Calculated properties

Compound, Symmetry, Case, Functional, Remark, Result
Mn2Al, I4/mmm, "Co_Mn defect, 1/18 substitution", r²SCAN, -, density of states within about 0.4 eV of the Fermi level 0.814 states/eV per atom
Sn4S3SeTe4, P3m1, "neutral Se-on-S antisite (site 3 of 3), 36-atom cell", rVV10, -, density of states within about 0.4 eV of the Fermi level 0.493 states/eV per atom
ScNi5Ga7, Imm2, "Si_Ga defect (next to 7 Ga, 6 Ni and 1 Sc), Si doping level: 7.14%", GGA-PBEsol, "doubtful: the average over energy may be far from the value at the Fermi level itself, and can even change the other way", density of states within about 0.4 eV of the Fermi level 0.480 states/eV per atom
Sc2FeAu, P4/mmm, "Sc_Fe⁰ defect, 32-atom supercell", r²SCAN+rVV10, -, density of states within about 0.4 eV of the Fermi level 0.562 states/eV per atom
Z-phase NbCrN, -, "N_i⁰ defect, 24-atom supercell", HSE12, -, density of states within about 0.4 eV of the Fermi level 0.233 states/eV per atom
NiAgIn4, P4/mmm, "Ni_In⁰ defect, 24-atom supercell", r²SCAN, -, density of states within about 0.4 eV of the Fermi level 0.463 states/eV per atom
Si6C5Ge, P-4m2, "Li_i⁰ defect, 48-atom supercell", LDA, -, density of states within about 0.4 eV of the Fermi level 0.101 states/eV per atom
CoFe, P-6m2, "Mn_Fe defect, 1/18 substitution", r²SCAN+rVV10, -, density of states within about 0.4 eV of the Fermi level 0.982 states/eV per atom; spin polarisation near the Fermi level -73.25 %; net spin moment of the cell 81.26 μB; largest spin moment on one atom 3.283 μB